DFT results

| Crystal | Case | Method | Remark | Thermochemical threshold Eth(0 K) [eV] |
|---|---|---|---|---|
| gas-phase ion-pair formation e⁻ + InMe(OH)2 → In(OH)2⁻ + CH3⁺ + e⁻ | - | r²SCAN-D4//ωB97X-D3(BJ) | not checked against measurements | 10.22 |
| dissociative ionization of gaseous TeBr2 into TeBr + Br⁺ + 2 e⁻ by electron impact | - | r²SCAN-D4//ωB97X-D3(BJ) | not checked against measurements | 13.91 |
| the gas-phase ion-pair formation e⁻ + Mo(NCMe) → Mo⁻ + MeCN⁺ + e⁻ | NCMe: acetonitrile | CCSD(T)//ωB97X-D3(BJ) | not checked against measurements | 12.04 |
| the gas-phase dissociative electron attachment e⁻ + TaCl4(OH) → TaCl3(OH) + Cl⁻ | - | PBE0-D3(BJ)//ωB97X-D3(BJ) | not checked against measurements | 0.31 |
| reaction VH2(g) + e⁻ → VH⁺(g) + H⁻(g) + e⁻ | - | PBE0-D3(BJ)//ωB97X-D3(BJ) | not checked against measurements | 8.86 |
| the gas-phase dissociative ionization e⁻ + MoCl2(CO)3 → MoCl2(CO)2⁺ + CO + 2 e⁻ | - | r²SCAN-D4//ωB97X-D3(BJ) | not checked against measurements; a ground state's spin is unsure | 9.52 |
| gas-phase dissociative ionization e⁻ + GeMeBr → GeMe⁺ + Br + 2 e⁻ | - | r²SCAN-D4//ωB97X-D3(BJ) | not checked against measurements | 10.76 |
| the gas-phase dissociative ionization e⁻ + SnH3(NHMe) → SnH3 + NHMe⁺ (rearranged) + 2 e⁻ | - | CCSD(T)//ωB97X-D3(BJ) | not checked against measurements | 8.82 |
| the gas-phase dissociative electron attachment e⁻ + n-C4H10 → CH3CHCH2CH3 + H⁻ | parent molecule: butane | B2GP-PLYP-D3(BJ)//ωB97X-D3(BJ) | not checked against measurements | 3.56 |
| gas-phase dissociative electron attachment e⁻ + EtCpH → C5H5⁻ (SMILES [C]1=CC=CC1) + C2H5 | parent molecule: 1-ethylcyclopentadiene | ωB97M-V//ωB97X-D3(BJ) | not checked against measurements | 3.29 |
| gas-phase dissociative electron attachment e⁻ + SiMeEt → SiEt⁻ + CH3 | - | B2GP-PLYP-D3(BJ)//ωB97X-D3(BJ) | not checked against measurements | 2.26 |
| polar dissociation of an isolated Ni(CO)(PF3) molecule to Ni(CO)⁺ and PF3⁻ by electron impact | - | ωB97M-V//ωB97X-D3(BJ) | not checked against measurements; the double hybrid and the other functionals disagree | 9.00 |
| e + HfCl2(OH)2 → OH + HfCl2(OH)+ + 2e (dissociative ionization, gas phase) | - | PBE0-D3(BJ)//ωB97X-D3(BJ) | not checked against measurements | 12.91 |
| reaction SnF3(NH2)(g) + e⁻ → SnF2(NH2)⁺(g) + F⁻(g) + e⁻ | - | r²SCAN-D4//ωB97X-D3(BJ) | not checked against measurements; a structure keeps a stray imaginary mode | 10.17 |
| gas-phase dissociative electron attachment e⁻ + Hf(NEt2)3 → Hf(NEt2)2 + NEt2⁻ | - | PBE0-D3(BJ)//ωB97X-D3(BJ) | not checked against measurements | 3.37 |
| the gas-phase dissociative electron attachment e⁻ + SbOF → SbO⁻ + F | - | ωB97M-V//ωB97X-D3(BJ) | not checked against measurements | 3.14 |
| the gas-phase dissociative ionization e⁻ + FeH(CO)2 → Fe(CO)2 + H⁺ + 2 e⁻ | - | r²SCAN-D4//ωB97X-D3(BJ) | not checked against measurements; the double hybrid and the other functionals disagree; a ground state's spin is unsure | 16.14 |
| gas-phase electron-impact dissociative ionization e + LaOBr → LaO⁺ + Br + 2e | - | B2GP-PLYP-D3(BJ)//ωB97X-D3(BJ) | not checked against measurements | 9.66 |
| CH2F⁺ + CH2F⁻ channel in electron-impact dissociation of gas-phase CH2FCH2F | parent molecule: 1,2-difluoroethane | B2GP-PLYP-D3(BJ)//ωB97X-D3(BJ) | not checked against measurements | 12.75 |
| the gas-phase dissociative ionization e⁻ + MoCl2(NCMe)2 → MoCl2(NCMe) + MeCN⁺ + 2 e⁻ | NCMe: acetonitrile | ωB97M-V//ωB97X-D3(BJ) | not checked against measurements | 12.65 |
| gas-phase electron-impact dissociative ionization e + CClI2 → CClI⁺ + I + 2e | - | CCSD(T)//ωB97X-D3(BJ) | not checked against measurements | 10.30 |
| gas-phase dissociative electron attachment e⁻ + IrCp(CO)(PF3) → Ir(CO)(PF3) + Cp⁻ | - | ωB97M-V//ωB97X-D3(BJ) | not checked against measurements | 2.46 |
| gas-phase dissociative electron attachment e⁻ + ZrCl3(SMe) → ZrCl2(SMe)⁻ (rearranged) + Cl | - | B2GP-PLYP-D3(BJ)//ωB97X-D3(BJ) | not checked against measurements; a ground state's spin is unsure | 3.81 |
| the gas-phase dissociative electron attachment e⁻ + TiO → Ti⁻ + O | - | PBE0-D3(BJ)//ωB97X-D3(BJ) | not checked against measurements | 6.53 |
| the gas-phase dissociative electron attachment e⁻ + CrO2Cl → CrOCl + O⁻ | - | ωB97M-V//ωB97X-D3(BJ) | not checked against measurements; unsure, as CCSD(T) disagrees | 2.70 |
| the gas-phase dissociative ionization e⁻ + RhCp(thf) → RhCp⁺ + THF + 2 e⁻ | thf: tetrahydrofuran | B2GP-PLYP-D3(BJ)//ωB97X-D3(BJ) | not checked against measurements | 7.27 |
| dissociative ionization of gaseous MoO3 into MoO2 + O⁺ + 2 e⁻ by electron impact | - | PBE0-D3(BJ)//ωB97X-D3(BJ) | not checked against measurements | 19.54 |
| gas-phase dissociative electron attachment e⁻ + InH(OEt) → In(OEt)⁻ + H | - | B2GP-PLYP-D3(BJ)//ωB97X-D3(BJ) | not checked against measurements | 0.61 |
| gas-phase DEA reaction RhCl(CO)2 + e⁻ → Rh(CO)2 + Cl⁻ | - | r²SCAN-D4//ωB97X-D3(BJ) | not checked against measurements | 0.25 |
| gas-phase DEA reaction SeBr(NH2) + e⁻ → Se(NH2) + Br⁻ | - | r²SCAN-D4//ωB97X-D3(BJ) | not checked against measurements | -1.15 |
| the gas-phase dissociative electron attachment e⁻ + GaH3(thf) → GaH3⁻ + THF | thf: tetrahydrofuran | PBE0-D3(BJ)//ωB97X-D3(BJ) | not checked against measurements | 0.32 |
| gas-phase dissociative ionization e⁻ + FeCpH(CO)2 → FeH(CO)2 + Cp⁺ + 2 e⁻ | - | PBE0-D3(BJ)//ωB97X-D3(BJ) | not checked against measurements; the double hybrid and the other functionals disagree; a ground state's spin is unsure | 12.16 |